La2Sc3Sn4 (P21/c, No. 14) by DFT (r2SCAN) -> minimum Sc–Sn interatomic distance 2.94 Å, minimum La–Sn interatomic distance 3.18 Å